rutile stannic oxide, Ni_Sn, charge +1, spin 1/2, about C2v symmetry, nucleus: Sn with 6 O at 2.06 to 2.09 Å, 4.89 Å from the atom with the most spin, mean of 4 alike by DD-PBE0 on HSE06 geometries (remark: the isotropic part lacks core polarization) -> ¹¹⁹Sn isotropic hyperfine parameter 9.03 MHz, axial component b of the tin-119 hyperfine tensor (A∥ = A_iso + 2b) -0.55 MHz